Computed values

an O vacancy with added 2 H near the interface of orthorhombic HfO2(100) on amorphous SiO2, 0.7 Å into the orthorhombic HfO2 from interface 1 by r²SCAN (remark: one site in one model; a metastable level in HSE06; the passivant doesn't stay bonded at the defect; its depth differs with its charge; the same calculation in HSE06 missed its lab check) → E(+4/+3) − E_v, orthorhombic HfO₂ 2.78 eV, E(+3/+2) − E_v, orthorhombic HfO₂ 0.58 eV
V_O near the orthorhombic HfO₂(100)/amorphous Al₂O₃ interface, distance to interface 1 = 4.2 Å, in a-Al₂O₃, Al coordination number 3 by HSE (remark: one site in one model; a metastable level; not converged with the cell's size; a lower structure may be missing; this method missed its lab check) → E(+2/+1) − E_v, orthorhombic HfO₂ 3.93 eV, depth of the (+2/+1) trap level below the conduction band edge of orthorhombic HfO₂ 2.10 eV, trap energy E_T − E_V for the +2/+1 transition, with respect to the a-Al₂O₃ valence band 3.48 eV, (+2/+1) charge transition level below the CBM of amorphous Al₂O₃ 1.96 eV